Calculated properties

- metathesis reaction PtHCl(CO)$_{2}$ + BH$_{3}$ → PtH$_{2}$(CO)$_{2}$ + BH$_{2}$Cl in the gas phase: PBE0-D3(BJ)//ωB97X-D3(BJ) (remark: not checked against measurements) ΔH$_{rxn}$ at 298 K -59.3 kJ/mol
- gas-phase reaction PtF$_{6}$ + H$_{2}$O$_{2}$ → Pt(OOH)F$_{5}$ + HF: CCSD(T)//ωB97X-D3(BJ) (remark: the same calculation in ωB97M-V missed its lab check on transition metals' reaction enthalpies; a species has a lower, rearranged form; strong spin-orbit coupling is left out) ΔH$_{rxn}$ at 298 K -181.6 kJ/mol
- metathesis reaction RuHCl$_{3}$ + AlH$_{3}$ → RuH$_{2}$Cl$_{2}$ + AlH$_{2}$Cl in the gas phase: r2SCAN-D4//ωB97X-D3(BJ) (remark: not checked against measurements; a ground state's spin is unsure) ΔH$_{rxn}$ at 298 K -159.3 kJ/mol
- metathesis reaction GeH$_{4}$ + BCl$_{3}$ → GeH$_{3}$Cl + BHCl$_{2}$ in the gas phase: CCSD(T)//ωB97X-D3(BJ) (remark: not checked against measurements) ΔH$_{rxn}$ at 298 K 7.9 kJ/mol
- the gas-phase ligand exchange Ti(N(CH3)2)4 + AlI3 → Ti(N(CH3)2)3I + Al(N(CH3)2)I2: PW6B95-D3(BJ)//ωB97X-D3(BJ) (remark: not checked against measurements) ΔH$_{rxn}$ at 298 K -65.1 kJ/mol
- the gas-phase protolysis RuO(NH2)F3 + NH3 → RuO(NH2)2F2 + HF: r2SCAN-D4//ωB97X-D3(BJ) (remark: the same calculation in ωB97M-V missed its lab check on transition metals' reaction enthalpies) ΔH$_{rxn}$ at 298 K -26.2 kJ/mol
- gas-phase abstraction Hf(N(CH3)2)3Cp + OH → Hf(CH3NCH2)(N(CH3)2)2Cp + H2O: PW6B95-D3(BJ)//ωB97X-D3(BJ) (remark: the same calculation in ωB97M-V missed its lab check on transition metals' reaction enthalpies) ΔH$_{rxn}$ at 298 K -127.7 kJ/mol
- the gas-phase oxidative addition Pt(CH3)2(CO)2 + H2O → PtH(CH3)2(OH)(CO)2: PW6B95-D3(BJ)//ωB97X-D3(BJ) (remark: the same calculation in ωB97M-V missed its lab check on transition metals' reaction enthalpies; the path may end in a higher isomer of the product) ΔH$_{rxn}$ at 298 K 145.5 kJ/mol
- gas-phase ligand exchange SiH2I2 + Al(N(CH3)2)3 → SiHI2N(CH3)2 + AlH(N(CH3)2)2: r2SCAN-D4//ωB97X-D3(BJ) (remark: not checked against measurements) ΔH$_{rxn}$ at 298 K 6.0 kJ/mol
- gas-phase ligand exchange Ti(CH3)2CpCl + Al(CH3)3 → Ti(CH3)3Cp + Al(CH3)2Cl: PBE0-D3(BJ)//ωB97X-D3(BJ) (remark: not checked against measurements) ΔH$_{rxn}$ at 298 K 33.7 kJ/mol
- gas-phase oxidative addition NbHCp2 + SiH2Cl2 → NbH(SiH2Cl)Cp2Cl: ωB97M-V//ωB97X-D3(BJ) (remark: this method missed its lab check on transition metals' reaction enthalpies; an atom bridges the metal and another atom in the product) ΔH$_{rxn}$ at 298 K -121.7 kJ/mol, Gibbs free energy of reaction at 100 °C and 1 bar -44.2 kJ/mol, Gibbs free energy of reaction at 200 °C and 1 bar -23.4 kJ/mol, Gibbs free energy of reaction at 300 °C and 1 bar -2.6 kJ/mol, Gibbs free energy of reaction at 400 °C and 1 bar 18.0 kJ/mol
- gas-phase reaction SiH$_{3}$CH$_{3}$ + H$_{2}$ → SiH$_{4}$ + CH$_{4}$: CCSD(T)//ωB97X-D3(BJ) ΔH$_{rxn}$ at 298 K -17.8 kJ/mol